Simulation summary

Crystal & Symmetry & Case & Method & Remark & Result \\
\hline
SrGaAlS$_{4}$ & P4/nbm, tetragonal & - & PBEsol+D3(BJ) & - & hole mass (harmonic mean over directions) 0.882 m_e \\
HfTa$_{2}$WSi$_{2}$ & Fmm2, orthorhombic & neutral $\mathrm{Si_{Ta}}$ defect, 36-atom supercell, elemental reference states & HSE & doubtful: it includes the strain energy of another functional's geometry & formation energy 2.21 eV \\
Ca2Ta2O7 & Fd-3m & Co substituting for Ca, 1 in 8 & r²SCAN & - & net spin moment of the cell 3 μB; largest spin moment on one atom 2.510 μB \\
TiVPtSe$_{6}$ & Cm, monoclinic & - & HSE06+D3(BJ) & doubtful: it includes the strain energy of another functional's geometry & formation energy -0.78 eV per atom \\
MgZn$_{6}$O$_{7}$ & R3m, rhombohedral & - & r2SCAN+D3(BJ)-ATM & - & formation energy -1.81 eV per atom \\
Mn2Co2SiGe & P-6m2 & (11-20) surface, 7.9 Å film & LDA & - & density of states within about 0.2 eV of the Fermi level 0.998 states/eV per atom; spin polarisation near the Fermi level -6.97 %; largest spin moment on one atom 2.335 μB \\
TaMnB$_{4}$ & P6/mmm, hexagonal & $\mathrm{Cr_{Mn}}$ defect, 1 out of 8 & GGA-PBEsol & - & lattice constant a 3.046 Å; lattice constant c 6.136 Å; mean distance from the doped site to its 12 nearest neighbours 2.266 Å; change in volume per atom 0.210 % \\
NbSn3S8 & - & sheet & HSE12 & doubtful: the k-points may have missed a band edge, or a crossing of bands & ionization potential 5.83 eV \\
V2Mo3 & R-3m & (10-11) surface, 10.8 Å film & r²SCAN & - & surface energy 3.34 J/m² \\
Sn4As3S & Cmmm & - & SG4 & - & density of states within about 0.4 eV of the Fermi level 0.431 states/eV per atom \\
rutile GeO$_{2}$ & - & $\mathrm{F_{O}}$ defect, 6.25% F substitution & r²SCAN & - & lattice constant a 4.463 Å; lattice constant c 2.924 Å; mean distance from the doped site to its 3 nearest neighbours 2.074 Å; change in volume per atom 3.827 % \\
Ti$_{2}$Ni$_{2}$Ga & P4/mbm, tetragonal & neutral $\mathrm{V_{Ni}}$ defect, 30 atoms per supercell & rMS-RPBEl & - & density of states within about 0.4 eV of the Fermi level 0.676 states/eV per atom \\